Relaxed structures from a DFT study of F at the coincidence interface of Cu(111) with Ta-terminated trigonal Ta2N(0001)

They can include metastable forms and reference structures, such as a clean host or a free molecule. Learned potentials proposed many of the starting structures, and made any amorphous part.

A periodic cell (Cu90FN18Ta36), relaxed in r2SCAN with the first 31 atoms held:
145
Lattice="8.849 2.1896 0 -6.3207 6.5687 0 0 0 24.4581" pbc="T T T"
N 0.414 4.614 19.546
N 3.371 5.349 19.546
N 1.256 7.543 19.546
N -0.437 1.718 19.59
N 2.528 2.434 19.555
N 5.494 3.158 19.59
N -2.545 3.871 19.59
N -4.647 6.081 19.555
N -1.689 6.802 19.555
Ta 1.271 1.219 20.847
Ta 4.208 1.929 20.847
Ta -2.966 5.6 20.847
Ta 7.206 2.64 20.903
Ta -0.844 3.46 20.903
Ta 2.095 4.14 20.853
Ta 4.999 4.837 20.903
Ta 0.005 6.324 20.853
Ta 2.941 7.042 20.853
Cu 0.53 4.938 23.033
Cu 3.032 5.288 23.033
Cu -3.376 7.295 23.031
Cu 1.479 7.28 23.033
Cu 0.284 0.52 23.115
Cu 1.645 2.766 23.072
Cu 4.096 3.133 23.115
Cu -1.868 5.094 23.115
Cu -4.493 5.151 23.072
Cu -0.961 7.4 23.072
Cu -0.794 2.678 23.284
Cu 6.504 2.988 23.284
Cu 5.651 5.271 23.284
Cu 2.955 2.183 0.725
Cu 1.733 4.364 0.686
Cu 0.377 6.529 0.687
Cu -4.641 6.582 0.725
Cu -2.124 6.561 0.725
Cu 2.929 6.622 0.686
Cu 0.461 2.139 0.816
Cu 5.406 2.176 0.815
Cu 7.938 2.178 0.765
Cu -0.806 4.33 0.766
Cu -3.356 4.443 0.814
Cu 4.228 4.44 0.765
Cu 6.736 4.379 0.891
Cu 4.195 1.447 2.842
Cu 1.695 1.455 2.843
Cu 2.945 3.648 2.808
Cu 0.432 3.652 2.828
Cu -0.853 5.837 2.809
Cu 1.678 5.838 2.774
Cu -3.383 5.856 2.842
Cu 4.195 5.853 2.825
Cu 0.407 8.01 2.825
Cu 2.941 8.031 2.808
Cu -0.839 1.448 2.861
Cu 5.454 3.643 2.86
Cu -2.112 3.666 2.861
Cu 0.413 0.72 4.903
Cu 2.94 0.729 4.91
Cu -0.85 2.919 4.897
Cu 1.676 2.922 4.902
Cu 4.197 2.92 4.904
Cu 6.732 2.913 4.895
Cu -4.649 5.105 4.899
Cu -2.111 5.112 4.903
Cu 0.417 5.113 4.891
Cu 2.932 5.109 4.889
Cu 5.466 5.108 4.895
Cu -0.85 7.294 4.901
Cu 1.678 7.289 4.889
Cu 0.4 2.187 6.953
Cu 2.944 2.2 6.959
Cu 5.471 2.194 6.954
Cu 7.969 2.181 6.965
Cu -3.38 4.366 6.952
Cu -0.838 4.357 6.967
Cu 1.679 4.381 6.988
Cu 4.208 4.401 6.966
Cu 6.73 4.375 6.957
Cu -4.66 6.565 6.957
Cu -2.112 6.553 6.958
Cu 0.409 6.559 6.988
Cu 2.93 6.57 6.987
Cu 4.225 1.428 8.968
Cu -0.872 1.48 9.032
Cu 1.685 1.492 8.968
Cu -2.134 3.621 9.032
Cu 5.491 3.648 9.032
Cu 3.028 3.677 9.035
Cu -0.877 5.741 9.036
Cu -3.422 5.829 8.966
Cu 2.863 8.092 9.033
Cu 0.458 3.611 9.084
Cu 1.671 5.837 9.088
Cu 4.204 5.898 9.084
Cu 0.352 8 9.083
F 2.934 0.733 11.1
Cu 0.446 1.066 11.094
Cu 4.468 2.72 11.094
Cu 1.978 3.028 11.109
Cu -2.43 4.976 11.092
Cu -4.893 5.326 11.105
Cu -0.917 6.981 11.108
Cu 6.846 2.913 11.174
Cu -0.91 3.028 11.176
Cu 0.454 5.005 11.198
Cu 5.396 5.01 11.174
Cu 3.004 5.206 11.198
Cu 1.559 7.316 11.197
Ta 2.937 0.734 13.123
Ta 5.909 1.487 13.356
Ta 0.795 2.934 13.356
Ta 3.742 3.676 13.351
Ta 6.727 4.382 13.398
Ta -1.241 5.132 13.351
Ta 1.671 5.843 13.408
Ta 4.628 6.538 13.353
Ta 2.511 8.719 13.353
N -0.423 1.687 14.647
N 2.517 2.389 14.602
N 5.44 3.166 14.648
N -2.532 3.919 14.647
N -4.609 6.111 14.602
N -1.741 6.838 14.603
N 0.412 4.624 14.682
N 3.358 5.362 14.682
N 1.247 7.543 14.682
Ta 1.257 1.22 15.912
Ta 4.194 1.949 15.912
Ta 7.148 2.683 15.93
Ta -0.857 3.411 15.929
Ta 2.096 4.136 15.928
Ta 5.045 4.874 15.93
Ta -2.963 5.611 15.911
Ta -0.019 6.334 15.929
Ta 2.941 7.066 15.93
Ta 5.893 1.46 18.287
Ta 8.843 2.19 18.287
Ta 0.834 2.91 18.285
Ta 3.791 3.641 18.288
Ta 6.736 4.373 18.306
Ta -1.274 5.099 18.286
Ta 1.679 5.833 18.273
Ta 4.634 6.561 18.286
Ta -3.376 7.292 18.282

A periodic cell (Cu90FN18Ta36), relaxed in r2SCAN with the first 31 atoms held:
145
Lattice="8.849 2.1896 0 -6.3207 6.5687 0 0 0 24.4581" pbc="T T T"
N 0.414 4.614 19.546
N 3.371 5.349 19.546
N 1.256 7.543 19.546
N -0.437 1.718 19.59
N 2.528 2.434 19.555
N 5.494 3.158 19.59
N -2.545 3.871 19.59
N -4.647 6.081 19.555
N -1.689 6.802 19.555
Ta 1.271 1.219 20.847
Ta 4.208 1.929 20.847
Ta -2.966 5.6 20.847
Ta 7.206 2.64 20.903
Ta -0.844 3.46 20.903
Ta 2.095 4.14 20.853
Ta 4.999 4.837 20.903
Ta 0.005 6.324 20.853
Ta 2.941 7.042 20.853
Cu 0.53 4.938 23.033
Cu 3.032 5.288 23.033
Cu -3.376 7.295 23.031
Cu 1.479 7.28 23.033
Cu 0.284 0.52 23.115
Cu 1.645 2.766 23.072
Cu 4.096 3.133 23.115
Cu -1.868 5.094 23.115
Cu -4.493 5.151 23.072
Cu -0.961 7.4 23.072
Cu -0.794 2.678 23.284
Cu 6.504 2.988 23.284
Cu 5.651 5.271 23.284
Cu 2.957 2.184 0.72
Cu 1.736 4.366 0.684
Cu 0.379 6.528 0.682
Cu -4.641 6.582 0.72
Cu -2.122 6.561 0.719
Cu 2.929 6.623 0.683
Cu 0.462 2.141 0.81
Cu 5.407 2.173 0.808
Cu 7.938 2.179 0.76
Cu -0.805 4.33 0.759
Cu -3.355 4.443 0.808
Cu 4.23 4.439 0.759
Cu 6.737 4.379 0.882
Cu 4.197 1.445 2.828
Cu -0.836 1.452 2.849
Cu 1.697 1.459 2.829
Cu 5.458 3.64 2.844
Cu -2.111 3.663 2.847
Cu 0.434 3.655 2.818
Cu 2.947 3.65 2.801
Cu -0.848 5.834 2.799
Cu 1.681 5.839 2.775
Cu -3.382 5.856 2.828
Cu 4.195 5.851 2.813
Cu 0.412 8.009 2.815
Cu 2.942 8.033 2.798
Cu 0.414 0.727 4.883
Cu 2.941 0.731 4.885
Cu -0.848 2.922 4.883
Cu 1.677 2.929 4.887
Cu 4.205 2.919 4.883
Cu 6.741 2.913 4.878
Cu -4.649 5.103 4.875
Cu -2.109 5.107 4.878
Cu 0.422 5.115 4.891
Cu 2.937 5.109 4.889
Cu 5.466 5.1 4.876
Cu -0.841 7.294 4.878
Cu 1.683 7.292 4.887
Cu 0.405 2.196 6.935
Cu 2.95 2.208 6.922
Cu 5.488 2.193 6.926
Cu -3.384 4.354 6.914
Cu 6.735 4.374 6.934
Cu -4.666 6.567 6.92
Cu -2.108 6.551 6.904
Cu 7.98 2.187 6.958
Cu -0.836 4.358 6.953
Cu 1.682 4.386 6.995
Cu 4.213 4.39 6.96
Cu 0.415 6.562 6.987
Cu 2.937 6.569 6.983
Cu 4.248 1.437 8.897
Cu 1.69 1.501 8.925
Cu -3.419 5.801 8.884
Cu -0.852 1.486 9.012
Cu -2.132 3.625 8.995
Cu 5.508 3.636 9.012
Cu 3.025 3.691 9.039
Cu -0.876 5.739 9.005
Cu 2.865 8.085 9.026
Cu 0.471 3.625 9.104
Cu 1.664 5.83 9.113
Cu 4.207 5.889 9.076
Cu 0.366 7.988 9.089
Cu -3.328 7.231 10.767
Cu 0.529 1.139 11.106
Cu 4.553 2.62 11.102
Cu 2.174 2.904 11.13
Cu -0.984 3.005 11.076
Cu -2.529 4.958 11.081
Cu -4.915 5.414 11.133
Cu -0.943 6.897 11.107
Cu 6.923 2.894 11.17
Cu 5.402 4.939 11.158
Cu 3.053 5.241 11.181
Cu 1.544 7.297 11.182
F 0.425 4.677 12.108
Ta 2.918 0.727 13.26
Ta 0.815 2.899 13.347
Ta 3.749 3.671 13.335
Ta -1.277 5.14 13.338
Ta 5.913 1.474 13.351
Ta -2.107 2.198 13.371
Ta 1.694 5.854 13.374
Ta 4.623 6.54 13.355
Ta 2.518 8.716 13.353
N -0.416 1.694 14.649
N 2.502 2.415 14.63
N 5.455 3.173 14.639
N -2.522 3.923 14.646
N -4.631 6.086 14.649
N -1.72 6.811 14.626
N 0.406 4.619 14.659
N 3.346 5.366 14.671
N 1.26 7.53 14.672
Ta 1.254 1.216 15.935
Ta 4.201 1.951 15.91
Ta 7.149 2.681 15.929
Ta -0.859 3.407 15.946
Ta 2.097 4.134 15.943
Ta 5.046 4.87 15.927
Ta -2.963 5.605 15.937
Ta -0.017 6.332 15.942
Ta 2.943 7.064 15.953
Ta 5.89 1.461 18.284
Ta 8.843 2.191 18.294
Ta 0.834 2.909 18.293
Ta 3.792 3.64 18.286
Ta 6.735 4.371 18.309
Ta -1.278 5.1 18.297
Ta 1.679 5.835 18.287
Ta 4.634 6.56 18.294
Ta -3.376 7.294 18.286

A periodic cell (Cu90FN18Ta36), relaxed in r2SCAN with the first 31 atoms held:
145
Lattice="8.849 2.1896 0 -6.3207 6.5687 0 0 0 24.4581" pbc="T T T"
N 0.414 4.614 19.546
N 3.371 5.349 19.546
N 1.256 7.543 19.546
N -0.437 1.718 19.59
N 2.528 2.434 19.555
N 5.494 3.158 19.59
N -2.545 3.871 19.59
N -4.647 6.081 19.555
N -1.689 6.802 19.555
Ta 1.271 1.219 20.847
Ta 4.208 1.929 20.847
Ta -2.966 5.6 20.847
Ta 7.206 2.64 20.903
Ta -0.844 3.46 20.903
Ta 2.095 4.14 20.853
Ta 4.999 4.837 20.903
Ta 0.005 6.324 20.853
Ta 2.941 7.042 20.853
Cu 0.53 4.938 23.033
Cu 3.032 5.288 23.033
Cu -3.376 7.295 23.031
Cu 1.479 7.28 23.033
Cu 0.284 0.52 23.115
Cu 1.645 2.766 23.072
Cu 4.096 3.133 23.115
Cu -1.868 5.094 23.115
Cu -4.493 5.151 23.072
Cu -0.961 7.4 23.072
Cu -0.794 2.678 23.284
Cu 6.504 2.988 23.284
Cu 5.651 5.271 23.284
Cu 2.9 2.281 0.736
Cu 1.684 4.468 0.694
Cu 0.328 6.63 0.687
Cu -4.692 6.683 0.724
Cu -2.176 6.657 0.715
Cu 2.882 6.722 0.673
Cu 0.411 2.247 0.838
Cu 5.349 2.274 0.818
Cu 7.891 2.281 0.777
Cu -0.855 4.425 0.766
Cu -3.403 4.536 0.795
Cu 4.177 4.534 0.759
Cu -2.161 2.282 0.894
Cu 4.099 1.621 2.846
Cu -2.208 3.839 2.85
Cu 0.341 3.832 2.824
Cu 2.854 3.826 2.806
Cu -3.479 6.028 2.83
Cu -0.947 6.018 2.795
Cu 1.588 6.022 2.771
Cu 4.104 6.029 2.809
Cu 0.315 8.193 2.839
Cu 2.85 8.207 2.816
Cu -0.929 1.626 2.884
Cu 1.604 1.627 2.858
Cu 5.365 3.819 2.865
Cu 0.283 0.969 4.925
Cu 2.804 0.973 4.918
Cu -0.986 3.179 4.891
Cu 1.539 3.171 4.887
Cu 4.065 3.168 4.899
Cu 6.603 3.167 4.924
Cu -4.782 5.356 4.902
Cu -2.248 5.366 4.885
Cu 0.279 5.37 4.866
Cu 2.801 5.363 4.877
Cu 5.331 5.366 4.898
Cu -0.981 7.547 4.905
Cu 1.548 7.546 4.903
Cu 0.205 2.514 6.947
Cu 2.748 2.517 6.937
Cu -1.028 4.706 6.949
Cu 1.489 4.707 6.935
Cu -2.289 2.526 6.96
Cu 5.299 2.508 6.966
Cu 7.815 2.503 7.006
Cu -3.546 4.721 6.971
Cu 4.036 4.718 6.95
Cu -4.832 6.886 6.995
Cu -2.288 6.879 6.955
Cu 0.25 6.876 6.986
Cu 2.766 6.892 6.997
Cu 3.956 1.846 8.944
Cu 1.389 1.921 8.985
Cu 5.281 4.029 8.99
Cu -2.315 4.057 9.048
Cu 0.179 4.063 9.017
Cu 2.747 4.071 8.952
Cu -1.092 6.205 9.037
Cu 4.067 6.276 9.05
Cu 6.485 1.777 9.065
Cu -1.119 1.852 9.071
Cu 1.502 6.195 9.105
Cu -3.613 6.305 9.074
Cu 2.699 8.436 9.097
Cu 2.486 1.507 11.046
Cu 6.443 3.156 11.117
F 3.9 3.506 11.115
Cu 1.461 3.784 11.072
Cu 5.43 5.455 11.133
Cu 2.955 5.778 11.148
Cu -1.393 7.671 11.071
Cu 0.08 1.338 11.177
Cu -1.028 3.47 11.192
Cu -2.505 5.558 11.17
Cu 0.081 5.716 11.184
Cu -4.891 5.795 11.214
Cu 1.421 7.719 11.214
Ta 3.831 3.586 13.134
Ta -3.33 7.193 13.349
Ta -2.054 2.146 13.365
Ta 0.875 2.82 13.354
Ta -1.232 5.049 13.404
Ta 1.698 5.786 13.37
Ta 4.639 6.52 13.358
Ta -0.34 7.992 13.36
Ta 2.559 8.696 13.405
N 2.592 2.404 14.602
N 5.461 3.136 14.611
N 3.401 5.255 14.617
N -1.651 6.787 14.648
N -0.398 1.653 14.681
N -2.524 3.84 14.654
N 0.46 4.552 14.653
N -4.614 6.038 14.682
N 1.295 7.491 14.69
Ta 1.289 1.183 15.927
Ta 4.232 1.917 15.909
Ta 7.176 2.643 15.93
Ta -0.824 3.367 15.933
Ta 2.132 4.093 15.921
Ta 5.069 4.825 15.922
Ta -2.929 5.559 15.929
Ta 0.018 6.284 15.933
Ta 2.969 7.015 15.937
Ta 0.837 2.901 18.288
Ta 3.798 3.63 18.293
Ta 6.742 4.365 18.308
Ta -1.27 5.093 18.289
Ta 1.686 5.824 18.28
Ta 4.64 6.555 18.29
Ta -3.371 7.285 18.279
Ta -0.421 8.019 18.285
Ta 2.529 8.751 18.282

A periodic cell (Cu91FN18Ta36), relaxed in r2SCAN with the first 31 atoms held:
146
Lattice="8.849 2.1896 0 -6.3207 6.5687 0 0 0 24.4581" pbc="T T T"
N 0.414 4.614 19.546
N 3.371 5.349 19.546
N 1.256 7.543 19.546
N -0.437 1.718 19.59
N 2.528 2.434 19.555
N 5.494 3.158 19.59
N -2.545 3.871 19.59
N -4.647 6.081 19.555
N -1.689 6.802 19.555
Ta 1.271 1.219 20.847
Ta 4.208 1.929 20.847
Ta -2.966 5.6 20.847
Ta 7.206 2.64 20.903
Ta -0.844 3.46 20.903
Ta 2.095 4.14 20.853
Ta 4.999 4.837 20.903
Ta 0.005 6.324 20.853
Ta 2.941 7.042 20.853
Cu 0.53 4.938 23.033
Cu 3.032 5.288 23.033
Cu -3.376 7.295 23.031
Cu 1.479 7.28 23.033
Cu 0.284 0.52 23.115
Cu 1.645 2.766 23.072
Cu 4.096 3.133 23.115
Cu -1.868 5.094 23.115
Cu -4.493 5.151 23.072
Cu -0.961 7.4 23.072
Cu -0.794 2.678 23.284
Cu 6.504 2.988 23.284
Cu 5.651 5.271 23.284
Cu 2.952 2.229 0.712
Cu -0.807 4.375 0.747
Cu 1.734 4.413 0.67
Cu 4.227 4.488 0.747
Cu -4.646 6.63 0.709
Cu -2.129 6.607 0.707
Cu 0.373 6.575 0.674
Cu 2.927 6.672 0.669
Cu 0.46 2.189 0.803
Cu 5.4 2.221 0.802
Cu 7.935 2.226 0.755
Cu -3.356 4.49 0.789
Cu -2.115 2.235 0.874
Cu 1.675 5.928 2.749
Cu -0.838 1.536 2.834
Cu 1.692 1.542 2.813
Cu 4.187 1.53 2.809
Cu 0.429 3.744 2.788
Cu 2.941 3.738 2.774
Cu 5.453 3.728 2.83
Cu -2.119 3.75 2.825
Cu -3.392 5.937 2.808
Cu -0.86 5.922 2.773
Cu 4.191 5.939 2.794
Cu 0.406 8.097 2.801
Cu 2.937 8.117 2.788
Cu 4.191 3.043 4.844
Cu -0.852 3.05 4.842
Cu 1.667 3.053 4.842
Cu 0.405 5.244 4.841
Cu -0.854 7.418 4.846
Cu 0.413 0.848 4.865
Cu 2.93 0.847 4.859
Cu 6.739 3.04 4.856
Cu -4.657 5.223 4.872
Cu -2.125 5.232 4.855
Cu 2.924 5.237 4.851
Cu 5.46 5.231 4.856
Cu 1.677 7.418 4.865
Cu -2.101 2.363 6.893
Cu 0.385 2.364 6.891
Cu 2.926 2.361 6.866
Cu 5.477 2.359 6.871
Cu 7.993 2.356 6.936
Cu -3.387 4.521 6.928
Cu -0.86 4.524 6.905
Cu 1.649 4.551 6.92
Cu 4.198 4.557 6.896
Cu -4.67 6.721 6.911
Cu -2.124 6.714 6.879
Cu 0.408 6.727 6.929
Cu 2.926 6.728 6.974
Cu 4.22 1.649 8.843
Cu 1.619 1.714 8.869
Cu 2.949 3.884 8.903
Cu 5.535 3.881 8.882
Cu -3.426 6.025 8.913
Cu -0.884 5.952 8.923
Cu -0.865 1.682 9.025
Cu -2.127 3.844 9.03
Cu 0.398 3.84 9.031
Cu 0.402 8.216 8.97
Cu 2.887 8.264 9.048
Cu 1.66 6.022 9.069
Cu 4.21 6.069 9.058
Cu 2.859 1.042 10.738
Cu 4.33 3.196 10.754
Cu -0.887 7.332 10.857
Cu 0.452 1.22 11.132
Cu 6.781 3.03 11.12
Cu 1.861 3.301 11.053
Cu -2.374 5.376 11.091
Cu -4.802 5.556 11.149
Cu -0.905 3.222 11.186
Cu 0.347 5.275 11.166
Cu 5.502 5.277 11.159
Cu 3.059 5.419 11.165
Cu 1.588 7.458 11.175
F 4.196 1.911 12.662
Ta 3.703 3.828 13.317
Ta -3.554 7.082 13.287
Ta -0.215 7.961 13.346
Ta 0.814 2.898 13.363
Ta 6.734 4.345 13.383
Ta -1.257 5.079 13.373
Ta 1.676 5.814 13.388
Ta 4.617 6.516 13.367
Ta 2.513 8.707 13.366
N 2.529 2.388 14.585
N 5.442 3.126 14.594
N -1.711 6.805 14.586
N -0.427 1.661 14.672
N -2.546 3.876 14.669
N 0.422 4.6 14.686
N 3.351 5.357 14.724
N -4.672 6.029 14.713
N 1.295 7.499 14.732
Ta 1.255 1.209 15.95
Ta 4.202 1.922 15.879
Ta -0.855 3.384 15.936
Ta -2.947 5.577 15.946
Ta 7.146 2.663 15.951
Ta 2.093 4.102 15.954
Ta 5.058 4.833 15.953
Ta -0.023 6.301 15.956
Ta 2.946 7.035 15.962
Ta 8.841 2.192 18.304
Ta 0.832 2.906 18.298
Ta 3.793 3.636 18.296
Ta 6.737 4.372 18.319
Ta -1.277 5.093 18.301
Ta 1.674 5.826 18.295
Ta 4.637 6.557 18.305
Ta -3.377 7.289 18.286
Ta -0.43 8.024 18.293

A periodic cell (Cu90FN18Ta36), relaxed in r2SCAN with the first 31 atoms held:
145
Lattice="8.849 2.1896 0 -6.3207 6.5687 0 0 0 24.4581" pbc="T T T"
N 0.414 4.614 19.546
N 3.371 5.349 19.546
N 1.256 7.543 19.546
N -0.437 1.718 19.59
N 2.528 2.434 19.555
N 5.494 3.158 19.59
N -2.545 3.871 19.59
N -4.647 6.081 19.555
N -1.689 6.802 19.555
Ta 1.271 1.219 20.847
Ta 4.208 1.929 20.847
Ta -2.966 5.6 20.847
Ta 7.206 2.64 20.903
Ta -0.844 3.46 20.903
Ta 2.095 4.14 20.853
Ta 4.999 4.837 20.903
Ta 0.005 6.324 20.853
Ta 2.941 7.042 20.853
Cu 0.53 4.938 23.033
Cu 3.032 5.288 23.033
Cu -3.376 7.295 23.031
Cu 1.479 7.28 23.033
Cu 0.284 0.52 23.115
Cu 1.645 2.766 23.072
Cu 4.096 3.133 23.115
Cu -1.868 5.094 23.115
Cu -4.493 5.151 23.072
Cu -0.961 7.4 23.072
Cu -0.794 2.678 23.284
Cu 6.504 2.988 23.284
Cu 5.651 5.271 23.284
Cu 2.839 2.177 0.73
Cu 1.615 4.358 0.699
Cu 0.261 6.521 0.676
Cu -4.753 6.575 0.733
Cu -2.239 6.55 0.715
Cu 2.811 6.616 0.682
Cu 0.348 2.133 0.838
Cu 5.287 2.174 0.796
Cu 7.829 2.172 0.766
Cu -0.927 4.318 0.775
Cu -3.479 4.429 0.816
Cu 4.11 4.434 0.759
Cu 6.621 4.368 0.892
Cu 3.993 1.437 2.836
Cu 0.221 3.64 2.84
Cu 2.739 3.636 2.808
Cu -3.59 5.846 2.839
Cu -1.061 5.827 2.808
Cu 1.466 5.829 2.773
Cu 3.981 5.843 2.809
Cu 0.199 8.002 2.821
Cu 2.732 8.021 2.811
Cu -1.045 1.436 2.875
Cu 1.493 1.44 2.86
Cu 5.25 3.631 2.855
Cu -2.324 3.651 2.864
Cu 0.119 0.706 4.911
Cu 2.652 0.71 4.918
Cu -1.154 2.905 4.905
Cu 1.381 2.907 4.9
Cu 3.905 2.901 4.905
Cu 6.435 2.894 4.91
Cu -2.414 5.098 4.898
Cu 0.113 5.101 4.894
Cu 2.633 5.099 4.879
Cu 5.158 5.097 4.884
Cu -1.144 7.28 4.91
Cu 1.379 7.277 4.893
Cu 3.904 7.28 4.884
Cu 0.008 2.176 6.944
Cu 6.312 4.36 6.948
Cu -5.029 6.534 6.949
Cu 2.56 2.164 6.957
Cu 5.079 2.162 6.993
Cu 7.6 2.166 6.986
Cu -3.772 4.355 6.954
Cu -1.248 4.36 6.956
Cu 1.293 4.374 6.962
Cu 3.816 4.371 6.952
Cu -2.486 6.525 6.978
Cu 0.032 6.546 7.003
Cu 2.558 6.564 6.982
Cu 1.172 1.442 8.939
Cu 3.702 1.349 9.028
Cu -1.401 1.499 8.998
Cu -2.613 3.635 9.03
Cu 2.502 3.613 8.98
Cu -0.043 3.659 8.983
Cu -3.878 5.786 9.017
Cu 4.945 3.604 9.066
Cu -1.299 5.766 9.094
Cu 1.28 5.846 9.078
Cu 3.752 5.819 9.059
Cu -0.086 7.996 9.091
Cu 2.452 8.078 9.085
Cu 2.046 0.569 11.041
Cu -0.401 0.93 11.082
Cu 3.553 2.602 11.091
F 1.02 2.905 11.114
Cu -1.407 3.212 11.106
Cu 2.586 4.92 11.133
Cu 0.085 5.212 11.144
Cu 6.04 2.908 11.184
Cu -2.815 5.146 11.182
Cu 4.972 5.061 11.19
Cu -1.475 7.151 11.194
Cu 3.494 7.208 11.174
Cu 1.105 7.396 11.22
Ta 0.917 2.915 13.133
Ta -3.254 7.315 13.349
Ta -2.034 2.15 13.355
Ta 3.886 3.672 13.367
Ta -4.147 4.371 13.404
Ta -1.214 5.111 13.358
Ta 1.717 5.854 13.371
Ta -6.249 6.525 13.357
Ta -0.352 8.025 13.405
N -0.33 1.724 14.608
N 2.542 2.45 14.605
N 0.477 4.569 14.616
N -4.571 6.104 14.646
N 5.534 3.159 14.68
N -2.458 3.872 14.652
N 3.403 5.35 14.656
N -1.627 6.805 14.683
N 1.313 7.55 14.69
Ta 1.306 1.227 15.91
Ta 4.251 1.952 15.924
Ta 7.21 2.682 15.935
Ta -0.794 3.403 15.923
Ta 2.144 4.132 15.919
Ta 5.1 4.867 15.933
Ta -2.908 5.596 15.929
Ta 0.042 6.322 15.935
Ta 2.994 7.058 15.934
Ta 0.843 2.908 18.291
Ta 3.8 3.638 18.288
Ta -4.204 4.37 18.288
Ta 6.743 4.372 18.309
Ta -1.265 5.1 18.289
Ta 1.691 5.833 18.28
Ta -6.315 6.568 18.289
Ta -3.365 7.291 18.277
Ta -0.419 8.027 18.282

A periodic cell (Cu90FN18Ta36), relaxed in r2SCAN with the first 31 atoms held:
145
Lattice="8.849 2.1896 0 -6.3207 6.5687 0 0 0 24.4581" pbc="T T T"
N 0.414 4.614 19.546
N 3.371 5.349 19.546
N 1.256 7.543 19.546
N -0.437 1.718 19.59
N 2.528 2.434 19.555
N 5.494 3.158 19.59
N -2.545 3.871 19.59
N -4.647 6.081 19.555
N -1.689 6.802 19.555
Ta 1.271 1.219 20.847
Ta 4.208 1.929 20.847
Ta -2.966 5.6 20.847
Ta 7.206 2.64 20.903
Ta -0.844 3.46 20.903
Ta 2.095 4.14 20.853
Ta 4.999 4.837 20.903
Ta 0.005 6.324 20.853
Ta 2.941 7.042 20.853
Cu 0.53 4.938 23.033
Cu 3.032 5.288 23.033
Cu -3.376 7.295 23.031
Cu 1.479 7.28 23.033
Cu 0.284 0.52 23.115
Cu 1.645 2.766 23.072
Cu 4.096 3.133 23.115
Cu -1.868 5.094 23.115
Cu -4.493 5.151 23.072
Cu -0.961 7.4 23.072
Cu -0.794 2.678 23.284
Cu 6.504 2.988 23.284
Cu 5.651 5.271 23.284
Cu 2.896 2.293 0.734
Cu 1.684 4.482 0.686
Cu 0.323 6.645 0.68
Cu -4.697 6.697 0.724
Cu -2.182 6.67 0.709
Cu 2.881 6.737 0.665
Cu 0.409 2.261 0.837
Cu 5.346 2.285 0.817
Cu 7.89 2.293 0.779
Cu -0.855 4.438 0.757
Cu -3.403 4.549 0.787
Cu 4.178 4.547 0.753
Cu -2.16 2.293 0.891
Cu 1.582 6.052 2.749
Cu 4.091 1.642 2.842
Cu 6.631 1.647 2.841
Cu 2.851 3.85 2.789
Cu -2.207 3.862 2.835
Cu 0.337 3.86 2.809
Cu -3.488 6.048 2.822
Cu -0.958 6.043 2.778
Cu 4.1 6.055 2.794
Cu 2.842 8.231 2.821
Cu -0.929 1.649 2.885
Cu 1.595 1.649 2.857
Cu 5.364 3.84 2.857
Cu 0.264 5.418 4.834
Cu 2.788 5.405 4.839
Cu 0.275 1.003 4.939
Cu 2.789 0.999 4.91
Cu -0.984 3.217 4.878
Cu 1.53 3.21 4.864
Cu 4.056 3.198 4.876
Cu 6.602 3.199 4.919
Cu -4.793 5.389 4.907
Cu -2.262 5.399 4.872
Cu 5.33 5.402 4.867
Cu -0.994 7.578 4.9
Cu 1.538 7.582 4.917
Cu 5.293 2.544 6.942
Cu -2.282 2.577 6.924
Cu 0.208 2.567 6.942
Cu 2.727 2.555 6.905
Cu -1.032 4.764 6.921
Cu 1.458 4.774 6.879
Cu 4.019 4.769 6.876
Cu -2.31 6.92 6.948
Cu 7.801 2.554 7.035
Cu -3.557 4.758 6.963
Cu -4.843 6.926 7.015
Cu 0.235 6.94 6.998
Cu 2.754 6.935 7.012
Cu 2.681 4.158 8.837
Cu 3.934 1.898 8.909
Cu 5.278 4.1 8.88
Cu 1.363 1.957 9.005
Cu -2.301 4.106 9.009
Cu 0.176 4.125 8.999
Cu -1.101 6.265 9.018
Cu 4.06 6.325 9.044
Cu -1.133 1.915 9.071
Cu 1.477 6.273 9.13
Cu -3.619 6.35 9.098
Cu 2.678 8.49 9.128
Cu 6.458 1.868 9.154
Cu 3.892 3.486 10.695
Cu 5.456 5.416 11.038
Cu 1.493 3.942 11.086
Cu -1.619 7.605 11.051
Cu -0.053 1.329 11.194
Cu 2.377 1.681 11.151
Cu -0.973 3.533 11.164
Cu -2.547 5.456 11.177
Cu 0.022 5.834 11.181
Cu 3.072 5.759 11.186
Cu -4.886 5.893 11.232
Cu 1.477 7.724 11.223
F 5.752 3.061 12.042
Ta 3.761 3.613 13.248
Ta -2.013 2.135 13.319
Ta 0.857 2.825 13.336
Ta 4.655 6.503 13.334
Ta -0.333 7.947 13.346
Ta -1.218 5.042 13.395
Ta 1.691 5.788 13.371
Ta -3.322 7.19 13.354
Ta 2.572 8.689 13.416
N 2.573 2.391 14.622
N 5.478 3.12 14.611
N -2.495 3.799 14.633
N 3.402 5.272 14.636
N -1.624 6.783 14.649
N -0.409 1.665 14.682
N 0.458 4.548 14.669
N -4.596 6.019 14.675
N 1.282 7.486 14.693
Ta 1.294 1.178 15.927
Ta 4.237 1.904 15.927
Ta 7.181 2.637 15.945
Ta 2.135 4.087 15.934
Ta 5.08 4.82 15.93
Ta -2.923 5.55 15.922
Ta 2.978 7.004 15.937
Ta -0.819 3.366 15.958
Ta 0.021 6.277 15.959
Ta 0.841 2.9 18.295
Ta 3.797 3.632 18.296
Ta 6.742 4.367 18.317
Ta -1.27 5.093 18.299
Ta 1.689 5.824 18.286
Ta 4.64 6.556 18.287
Ta -3.371 7.284 18.276
Ta -0.422 8.018 18.294
Ta 2.529 8.752 18.286
